Simulation summary

Compound  Symmetry  System  Functional  Remark  Result
Ru  P63/mmc  In on Ru's site at the coherent twin boundary on (10-11)  RPBE on r2SCAN geometries  not checked against measurements  ΔE_seg (smaller-volume site in the fault plane, negative = segregation favored) -0.061 eV; segregation energy at the lowest-energy site near the fault (negative = bound) -0.245 eV
a regular Si-Si bond with added 2 F near the interface of SiO2 on Si(001) (model 2)  -  1.9 Å into the Si from interface 1  DFT-r2SCAN  one site in one model; not checked against measurements  binding energy (positive if bound) relative to 2 separate atoms of interstitial F 7.2 Å into the Si (Fermi level at the VBM of Si) 3.82 eV; binding energy (positive if bound) relative to 2 separate atoms of interstitial F 7.2 Å into the Si (Fermi level at mid-gap of Si) 4.58 eV; binding energy (positive if bound) relative to 2 separate atoms of interstitial F 7.2 Å into the Si (Fermi level at the CBM of Si) 4.35 eV